Computed values

r2SCAN+rVV10 predicts that the P4/mmm TaRu (101)/Pnma Pd3B (001) interface has a work per unit area to separate the interface into two free surfaces of 4.30 J/m^2, a smallest cross-interface atomic separation of 2.08 Å and a ΔΦ (TaRu relative to Pd3B) of -0.384 eV.
r2SCAN+rVV10 predicts that the P63/mmc Zr3Al3C5 (0001)/Fm-3m TaN (100) interface has a work per unit area to separate the interface into two free surfaces of 2.07 J/m^2, a smallest cross-interface atomic separation of 1.90 Å and a ΔΦ (Zr3Al3C5 relative to TaN) of -0.284 eV.
r2SCAN+rVV10 gives the P-3m1 SnSe2 (0001)/F-43m ZnSe (111)A interface a work per unit area to separate the interface into two free surfaces of 0.429 J/m^2, a smallest cross-interface atomic separation of 2.68 Å and a dipole potential step across the interface of 0.182 eV.
r2SCAN+rVV10 predicts that the P4/nmm Ta2Se (001)/R-3m RbHoS2 (0001) interface (remark: this method failed a lab check: work of separation) has a work per unit area to separate the interface into two free surfaces of 0.281 J/m^2.
r2SCAN+rVV10 gives the Pm-3m TiRe (100)/Ccce AuSn4 (010) interface a work per unit area to separate the interface into two free surfaces of 3.45 J/m^2, a smallest cross-interface atomic separation of 2.75 Å and a ΔΦ (TiRe relative to AuSn4) of 0.498 eV.
r2SCAN+rVV10 predicts that the R-3m RbLaSe2 (10-14)/Fd-3m Ge (100) interface has a work per unit area to separate the interface into two free surfaces of 0.763 J/m^2, a smallest cross-interface atomic separation of 2.54 Å and a dipole potential step across the interface of -1.42 eV.
r2SCAN+rVV10 gives the P212121 BaGeO3 (001)/P42/mnm MgF2 (110) interface, lattice match 2 a work per unit area to separate the interface into two free surfaces of 0.654 J/m^2, a smallest cross-interface atomic separation of 2.00 Å and a dipole potential step across the interface of -1.68 eV.
r2SCAN+rVV10 predicts that Fm-3m InTe(100) on P63/mcm Y5Si3(10-10), fit 2 has a work per unit area to separate the interface into two free surfaces of 1.73 J/m^2, a smallest cross-interface atomic separation of 2.89 Å and a ΔΦ (InTe relative to Y5Si3) of 1.24 eV.
r2SCAN+rVV10 gives the Pnma Sn2S3 (101)/I4/mmm Bi2O2Se (103) interface a work per unit area to separate the interface into two free surfaces of 0.261 J/m^2, a smallest cross-interface atomic separation of 3.19 Å and a dipole potential step across the interface of 0.275 eV.
r2SCAN+rVV10 gives the P2/c GdTaO4 (001)/P-31m SrSb2O6 (10-12) interface a work per unit area to separate the interface into two free surfaces of 1.41 J/m^2, a smallest cross-interface atomic separation of 1.97 Å and a dipole potential step across the interface of 0.0454 eV.
r2SCAN+rVV10 gives Pm-3m AuZn(110) on P-4m2 CdZnTe2(100) [zincblende (110)] (remark: this method failed a lab check: work of separation) a work per unit area to separate the interface into two free surfaces of 0.946 J/m^2.
r2SCAN+rVV10 gives the Fm-3m SrSe (100)/I-42d AgAlSe2 (101) interface a work per unit area to separate the interface into two free surfaces of 0.450 J/m^2, a smallest cross-interface atomic separation of 2.43 Å and a dipole potential step across the interface of -0.946 eV.
r2SCAN+rVV10 predicts that the R-3m Bi (01-12)/Fm-3m LaS (100) interface has a work per unit area to separate the interface into two free surfaces of 1.08 J/m^2, a smallest cross-interface atomic separation of 3.30 Å and a ΔΦ (Bi relative to LaS) of 2.13 eV.
r2SCAN+rVV10 predicts that the R-3m HgIn (01-12)/P6/mmm AlB2 (10-11) interface has a work per unit area to separate the interface into two free surfaces of 1.10 J/m^2, a smallest cross-interface atomic separation of 2.45 Å and a ΔΦ (HgIn relative to AlB2) of -0.452 eV.
r2SCAN+rVV10 predicts that the I-42d CuAlTe2 (110)/P63/mmc MoSe2 (0001) interface has a work per unit area to separate the interface into two free surfaces of 0.218 J/m^2, a smallest cross-interface atomic separation of 3.57 Å and a dipole potential step across the interface of -0.121 eV.
r2SCAN+rVV10 gives P63/mmc WSe2(0001) on I-42d CuInSe2(101) a work per unit area to separate the interface into two free surfaces of 0.221 J/m^2, a smallest cross-interface atomic separation of 3.43 Å and a dipole potential step across the interface of -0.0457 eV.